We ran r2SCAN+U and HSE06 on KMnF<sub>3</sub> (space group Pnma, orthorhombic) and found that its frequency of the strongest IR mode is 398 1/cm, its I<sub>IR</sub> of the strongest band is 185 km/mol, its total IR intensity is 1098 km/mol and its ω<sub>LO</sub>,max is 491 1/cm.

We ran r2SCAN+U and HSE06 on CoFeCrO<sub>4</sub> (space group Imma, orthorhombic) and found that its frequency of the strongest IR mode is 541 1/cm, its I<sub>IR</sub> of the strongest band is 967 km/mol, its total IR intensity is 4917 km/mol and its ω<sub>LO</sub>,max is 721 1/cm.

When hexagonal CsMgPO<sub>4</sub>·6H<sub>2</sub>O is calculated with r2SCAN+rVV10 and r2SCAN, the frequency of the strongest IR mode is 3114 1/cm, the I<sub>IR</sub> of the strongest band is 9872 km/mol, the total IR intensity is 33934 km/mol and the ω<sub>LO</sub>,max is 3355 1/cm.

When PtAsP (space group P2<sub>1</sub>3, cubic) is calculated with r2SCAN meta-GGA, the frequency of the strongest IR mode is 213 1/cm, the I<sub>IR</sub> of the strongest band is 165 km/mol, the total IR intensity is 635 km/mol and the ω<sub>LO</sub>,max is 417 1/cm.

When Fe<sub>5</sub>O<sub>7</sub> (space group Cm, monoclinic) is calculated with PBEsol+U, the frequency of the strongest IR mode is 265 1/cm, the I<sub>IR</sub> of the strongest band is 2686 km/mol, the total IR intensity is 13223 km/mol and the ω<sub>LO</sub>,max is 654 1/cm.

We ran r2SCAN and HSE06 on PtInF<sub>6</sub> (space group P-1, triclinic) and found that its frequency of the strongest IR mode is 527 1/cm, its I<sub>IR</sub> of the strongest band is 532 km/mol, its total IR intensity is 2046 km/mol and its ω<sub>LO</sub>,max is 620 1/cm.

When CaFe2O4-type BaGd<sub>2</sub>O<sub>4</sub> is calculated with GGA-PBEsol, the frequency of the strongest IR mode is 228 1/cm, the I<sub>IR</sub> of the strongest band is 2060 km/mol, the total IR intensity is 6001 km/mol and the ω<sub>LO</sub>,max is 558 1/cm.

When CaLaCrMoO<sub>6</sub> (space group Pc, monoclinic) is calculated with r2SCAN+U and HSE06, the frequency of the strongest IR mode is 556 1/cm, the I<sub>IR</sub> of the strongest band is 1514 km/mol, the total IR intensity is 11567 km/mol and the ω<sub>LO</sub>,max is 758 1/cm.

We ran r2SCAN meta-GGA on Li<sub>3</sub>TaO<sub>4</sub> (space group Pmn2<sub>1</sub>, orthorhombic) and found that its frequency of the strongest IR mode is 712 1/cm, its I<sub>IR</sub> of the strongest band is 786 km/mol, its total IR intensity is 4342 km/mol and its ω<sub>LO</sub>,max is 859 1/cm.

We ran r2SCAN+rVV10 and HSE06 on CsGdCdSe<sub>3</sub> (space group Cmcm, orthorhombic) and found that its frequency of the strongest IR mode is 116 1/cm, its I<sub>IR</sub> of the strongest band is 337 km/mol, its total IR intensity is 942 km/mol and its ω<sub>LO</sub>,max is 218 1/cm.

When hexagonal RbZnF3 (space group P63/mmc) is calculated with r2SCAN meta-GGA, the frequency of the strongest IR mode is 203 1/cm, the I<sub>IR</sub> of the strongest band is 255 km/mol, the total IR intensity is 971 km/mol and the ω<sub>LO</sub>,max is 478 1/cm.

We ran r2SCAN meta-GGA on Au<sub>3</sub>AsS<sub>3</sub> (space group R3c, rhombohedral) and found that its frequency of the strongest IR mode is 327 1/cm, its I<sub>IR</sub> of the strongest band is 217 km/mol, its total IR intensity is 476 km/mol and its ω<sub>LO</sub>,max is 371 1/cm.

When BaGa2GeSe6 (space group P1) is calculated with r2SCAN+rVV10 and r2SCAN, the frequency of the strongest IR mode is 252 1/cm, the I<sub>IR</sub> of the strongest band is 342 km/mol, the total IR intensity is 1867 km/mol and the ω<sub>LO</sub>,max is 302 1/cm.

When C<sub>4</sub>H<sub>12</sub>AgNS<sub>5</sub> (space group Cc, monoclinic) is calculated with r2SCAN+rVV10 and r2SCAN, the frequency of the strongest IR mode is 489 1/cm, the I<sub>IR</sub> of the strongest band is 117 km/mol, the total IR intensity is 1036 km/mol and the ω<sub>LO</sub>,max is 3151 1/cm.

We ran r2SCAN meta-GGA on NaLi<sub>2</sub>AsO<sub>4</sub> (space group Pmn2<sub>1</sub>, orthorhombic) and found that its frequency of the strongest IR mode is 823 1/cm, its I<sub>IR</sub> of the strongest band is 466 km/mol, its total IR intensity is 3320 km/mol and its ω<sub>LO</sub>,max is 898 1/cm.

We ran r2SCAN meta-GGA on BaMg(SeO<sub>4</sub>)<sub>2</sub> (space group R-3, rhombohedral) and found that its frequency of the strongest IR mode is 877 1/cm, its I<sub>IR</sub> of the strongest band is 1761 km/mol, its total IR intensity is 5066 km/mol and its ω<sub>LO</sub>,max is 934 1/cm.

When Sr4OF6 (space group P42/nmc) is calculated with r2SCAN meta-GGA, the frequency of the strongest IR mode is 238 1/cm, the I<sub>IR</sub> of the strongest band is 731 km/mol, the total IR intensity is 2898 km/mol and the ω<sub>LO</sub>,max is 461 1/cm.

We ran r2SCAN meta-GGA on Na<sub>3</sub>Ir(NO<sub>2</sub>)<sub>6</sub> (space group R-3m, rhombohedral) and found that its frequency of the strongest IR mode is 1460 1/cm, its I<sub>IR</sub> of the strongest band is 3547 km/mol, its total IR intensity is 8460 km/mol and its ω<sub>LO</sub>,max is 1536 1/cm.

When ThO2 (space group Fm-3m) is calculated with r2SCAN meta-GGA, the frequency of the strongest IR mode is 270 1/cm, the I<sub>IR</sub> of the strongest band is 3048 km/mol, the total IR intensity is 3048 km/mol and the ω<sub>LO</sub>,max is 576 1/cm. Experiment gives it a zone-centre LO phonon of 568 cm⁻¹ (fluorite).

When InTe (space group P63/mmc) is calculated with r2SCAN+rVV10 and r2SCAN, the frequency of the strongest IR mode is 144 1/cm, the I<sub>IR</sub> of the strongest band is 170 km/mol, the total IR intensity is 187 km/mol and the ω<sub>LO</sub>,max is 167 1/cm.

When Ba<sub>2</sub>CrWO<sub>6</sub> (space group I4/mmm, tetragonal) is calculated with r2SCAN+U and HSE06, the frequency of the strongest IR mode is 594 1/cm, the I<sub>IR</sub> of the strongest band is 3340 km/mol, the total IR intensity is 11039 km/mol and the ω<sub>LO</sub>,max is 735 1/cm.

We ran r2SCAN meta-GGA on SmOF (space group Pnma, orthorhombic) and found that its frequency of the strongest IR mode is 446 1/cm, its I<sub>IR</sub> of the strongest band is 298 km/mol, its total IR intensity is 1628 km/mol and its ω<sub>LO</sub>,max is 600 1/cm.

We ran r2SCAN+U and HSE06 on AgV2(PO4)(P2O7) (space group C2/c) and found that its frequency of the strongest IR mode is 1077 1/cm, its I<sub>IR</sub> of the strongest band is 2040 km/mol, its total IR intensity is 16086 km/mol and its ω<sub>LO</sub>,max is 1239 1/cm.

We ran r2SCAN meta-GGA on ZnS (space group P3m1, trigonal) and found that its frequency of the strongest IR mode is 274 1/cm, its I<sub>IR</sub> of the strongest band is 331 km/mol, its total IR intensity is 533 km/mol and its ω<sub>LO</sub>,max is 343 1/cm. Measurements on ZnS (cubic, F-43m) find a zone-centre LO phonon of 43.2 meV, or 348 cm⁻¹.